compound & symmetry & system & method & mean outward relaxation of the nearest neighbours around the defect [Å] & largest displacement of a host atom [Å] \\
\hline
Al2PtIr & P4/mmm & neutral Al on the Pt site, 32-atom supercell & PBE & -0.008 & 0.124 \\
ScY & P-6m2 & neutral Y vacancy, 36-atom supercell at -2.4% (0001) epitaxial strain & PBEsol & -0.017 & 0.049 \\